Calculations on CaWB4 (P6/mmm) with r2SCAN yield a mean net atomic charge of Ca from Bader analysis of 1.18 e, a mean net atomic charge of W from Bader analysis of 1.25 e and a mean net atomic charge of B from Bader analysis of -0.61 e.
Calculations on the barium cobalt niobium oxide BaCoNb2O8 (P-1) with r²SCAN+U yield an atomic volume of 14.7 Å³/atom.
With r²SCAN+rVV10, we obtain for the holmium iron iodide Ho7FeI12 (R-3) a principal component of the electric field gradient at the iron site of 9.39 ×10²¹ V/m² and an EFG asymmetry parameter η at the Fe site of 0.08.
With r²SCAN+rVV10, we obtain for the strontium cobalt germanide SrCoGe (P4/nmm) a magnitude of CQ(Co) of 14.2 MHz, a highest nuclear quadrupole resonance frequency of cobalt of 2.75 MHz, a principal component of the electric field gradient at the germanium site of 5.57 ×10²¹ V/m², an EFG asymmetry parameter η at the Ge site of 0.13, a magnitude of CQ(Ge) of 26.4 MHz and a highest nuclear quadrupole resonance frequency of germanium of 4.39 MHz.
With r2SCAN, we obtain for intermetallic La2In5Ga (Amm2) a number of electrons in occupied 5p states per In atom of 1.9, an occupied In 5p band center relative to the Fermi level of -2.78 eV, a number of electrons in occupied 4s states per Ga atom of 1.2, an occupied Ga 4s band center relative to the Fermi level of -5.63 eV, a number of electrons in occupied 4p states per Ga atom of 1.9 and an occupied Ga 4p band center relative to the Fermi level of -2.57 eV.
With r2SCAN, we obtain for intermetallic ZrPdZn (P-62m) a ħω_p (intraband, unscreened) of 3.42 eV, a smallest principal value of unscreened ħω_p of 2.73 eV, a lowest plasmon energy of 13.28 eV, a quasi-static Q_LSPR (−ε1/ε2) at 633 nm of 0.05, a solar absorptivity of the opaque material of 41 % and a visible light transmittance of a 10 nm film of 21 %.
Calculations on the strontium bismuth fluoride SrBiF5 (Pbcm) with r2SCAN yield an atomic volume of 15.4 Å³/atom.
With r2SCAN, we obtain for Hf2MoZn (P4/mmm) a number of electrons in occupied 5d states per Hf atom of 3.2, an occupied Hf 5d band center relative to the Fermi level of -1.77 eV, a number of electrons in occupied 4d states per Mo atom of 5.6, an occupied Mo 4d band center relative to the Fermi level of -1.44 eV, a number of electrons in occupied 3d states per Zn atom of 9.9 and an occupied Zn 3d band center relative to the Fermi level of -7.22 eV.